When the Co₃Ni₄B₃ (112̄0) surface (space group P6₃mc) is calculated with PBEsol, the surface energy is 2.80 J/m².

We ran r2SCAN on a (202̄1) slab of GeS (germanium monosulfide) (space group P6₃mc) and found that its surface energy is 0.24 J/m².

We ran r2SCAN+U on the aeschynite-type DyCrWO₆ (310) surface and found that its surface energy is 1.16 J/m².

We ran r2SCAN on the (111) surface of Ti3Mn2FeN (space group F-43m) and found that its surface energy is 1.99 J/m².

We ran r2SCAN on the (10-12) surface of BaGa12O19 (space group P63mc) (remark: may be polar) and found that its surface energy is 1.84 J/m².

When the Cs₁₅Bi(PO₄)₄Se₄ (121) surface (space group P1) is calculated with r2SCAN (remark: perhaps lowered by a distortion), the surface energy is 0.22 J/m².

We ran r2SCAN on the (113) surface of Fe4Rh3Ir9 (space group P4/mmm) and found that its surface energy is 3.00 J/m².

We ran r2SCAN on the (010) surface of AgSbTeO6 (space group Imma) (remark: may be polar) and found that its surface energy is 1.13 J/m².